{"compound": "MgTaV2O6", "space_group": "P1", "method": "r²SCAN+U shifted to the HSE06 gap", "refractive index at 589 nm (at 38° from a)": 0.85, "refractive index at 589 nm (at 39° from c)": 1.72, "refractive index at 589 nm (nearly perpendicular to the ac plane)": 2.32}
{"compound": "BaCe(AsO4)2", "space_group": "P-3", "method": "r²SCAN shifted to the HSE06 gap", "refractive index at 589 nm (across c)": 1.82, "refractive index at 589 nm (along c)": 1.92}
{"compound": "LiSn(PO4)(OH)", "space_group": "P-1", "method": "r²SCAN shifted to the HSE06 gap", "refractive index at 589 nm (at 42° from a)": 1.76, "refractive index at 589 nm (at 22° from c)": 1.78, "refractive index at 589 nm (at 52° from a)": 1.82}
{"compound": "KPaSe2S", "space_group": "P4/mmm", "method": "r²SCAN+rVV10 shifted to the HSE06 gap", "refractive index at 589 nm (across c)": 2.91, "refractive index at 589 nm (along c)": 2.94}
{"compound": "Rh2Se2BrCl", "space_group": "Cm", "method": "r²SCAN+rVV10 shifted to the HSE06 gap", "refractive index at 589 nm (nearly perpendicular to the bc plane)": 3.46, "refractive index at 589 nm (along b)": 3.87, "refractive index at 589 nm (at 10° from c)": 3.94}
{"compound": "K3MnSc2S6", "space_group": "C2/m", "method": "r²SCAN shifted to the HSE06 gap", "refractive index at 589 nm (at 13° from c)": 2.32, "refractive index at 589 nm (at 31° from a)": 2.63, "refractive index at 589 nm (at 3° from b)": 3.03}
{"compound": "AgV3O8", "space_group": "P21/m", "method": "r²SCAN shifted to the HSE06 gap", "refractive index at 589 nm (nearly perpendicular to the bc plane)": 2.45, "refractive index at 589 nm (along b)": 2.61, "refractive index at 589 nm (at 6° from c)": 2.84}
{"compound": "Ag2NpI8", "space_group": "C2/m", "method": "r²SCAN+rVV10 shifted to the HSE06 gap", "refractive index at 589 nm (at 8° from b)": 2.31, "refractive index at 589 nm (at 25° from a)": 2.39, "refractive index at 589 nm (at 41° from c)": 3.08}
{"compound": "Sc2O2Se", "space_group": "Fddd", "method": "r²SCAN shifted to the HSE06 gap", "refractive index at 589 nm (along a)": 2.52, "refractive index at 589 nm (along b)": 2.64, "refractive index at 589 nm (along c)": 2.75}
{"compound": "YFeW2O8", "space_group": "P-1", "method": "r²SCAN+U shifted to the HSE06 gap", "refractive index at 589 nm (at 8° from b)": 2.36, "refractive index at 589 nm (at 31° from a)": 2.43, "refractive index at 589 nm (at 37° from c)": 2.57}
{"compound": "C24H20CuN14O6", "space_group": "P-1", "method": "r²SCAN+rVV10 shifted to the HSE06 gap", "refractive index at 589 nm (at 50° from c)": 1.50, "refractive index at 589 nm (at 37° from b)": 1.91, "refractive index at 589 nm (at 32° from a)": 2.07}
{"compound": "Mg2TeSe", "space_group": "I-42d", "method": "r²SCAN+rVV10 shifted to the HSE06 gap", "refractive index at 589 nm (across c)": 2.32, "refractive index at 589 nm (along c)": 2.31}
{"compound": "In2GeTe4", "space_group": "I-4", "method": "r²SCAN+rVV10 shifted to the HSE06 gap", "refractive index at 589 nm (across c)": 3.22, "refractive index at 589 nm (along c)": 2.85}
{"compound": "NaNbOCl4", "space_group": "C2", "method": "r²SCAN+rVV10 shifted to the HSE06 gap", "refractive index at 589 nm (along b)": 1.97, "refractive index at 589 nm (at 7° from a)": 2.06, "refractive index at 589 nm (nearly perpendicular to the ab plane)": 2.14}
{"compound": "RaNp(PO4)2", "space_group": "C2/c", "method": "r²SCAN shifted to the HSE06 gap", "refractive index at 589 nm (nearly perpendicular to the bc plane)": 1.77, "refractive index at 589 nm (at 6° from c)": 1.80, "refractive index at 589 nm (along b)": 1.81}
{"compound": "KZn4As3", "space_group": "R-3m", "method": "r²SCAN shifted to the HSE06 gap", "refractive index at 589 nm (across c)": 4.23, "refractive index at 589 nm (along c)": 3.85}
{"compound": "Cs5CaNi4F15", "space_group": "P63/mmc", "method": "r²SCAN+U shifted to the HSE06 gap", "refractive index at 589 nm (across c)": 1.55, "refractive index at 589 nm (along c)": 1.56}
{"compound": "K2Cu4Sc4S9", "space_group": "C2/m", "method": "r²SCAN shifted to the HSE06 gap", "refractive index at 589 nm (at 9° from a)": 2.89, "refractive index at 589 nm (along b)": 2.95, "refractive index at 589 nm (nearly perpendicular to the ab plane)": 3.08}
{"compound": "DyHoCBr2", "space_group": "P3m1", "method": "r²SCAN+rVV10 shifted to the HSE06 gap", "refractive index at 589 nm (across c)": 2.44, "refractive index at 589 nm (along c)": 2.62}
{"compound": "MgSi(BO3)2", "space_group": "R-3", "method": "r²SCAN shifted to the HSE06 gap", "refractive index at 589 nm (across c)": 1.73, "refractive index at 589 nm (along c)": 1.66}
{"compound": "Sr2UO2N2", "space_group": "I4/mmm", "method": "r²SCAN shifted to the HSE06 gap", "refractive index at 589 nm (across c)": 2.74, "refractive index at 589 nm (along c)": 2.21}
{"compound": "Na2Sc2TiSe6", "space_group": "C2/m", "method": "r²SCAN shifted to the HSE06 gap", "refractive index at 589 nm (perpendicular to the ab plane)": 2.97, "refractive index at 589 nm (along a)": 3.23, "refractive index at 589 nm (along b)": 3.28}
{"compound": "Cs2SiH6", "space_group": "P-3m1", "method": "r²SCAN shifted to the HSE06 gap", "refractive index at 589 nm (across c)": 1.88, "refractive index at 589 nm (along c)": 1.82}
{"compound": "Cs4Ni3O6", "space_group": "P-1", "method": "r²SCAN+U shifted to the HSE06 gap", "refractive index at 589 nm (at 31° from a)": 1.82, "refractive index at 589 nm (at 55° from b)": 2.05, "refractive index at 589 nm (at 13° from c)": 2.74}